Simulation summary

Within DFT-PBEsol, Ge on the In site ($\mathrm{Ge_{In}}$) in MgIn$_{2}$TiN$_{4}$ (space group #187) (1 in 8) is found to have a length of lattice vector a of 3.501 Å, a lattice parameter c of 9.708 Å, an average bond length at the dopant site (4 nearest neighbors) of 1.895 Å and a relative variation of the volume per atom of -2.276 %.
Si substituting for Ga in monoclinic GaAlO3 (space group C2/m) (25% Si) was studied in DFT-PBEsol, where its length of lattice vector a equals 12.07 Å, its b-axis length equals 2.972 Å, its lattice parameter c equals 5.751 Å, its average bond length at the dopant site (4 nearest neighbors) equals 1.666 Å and its relative variation of the volume per atom equals 1.000 %.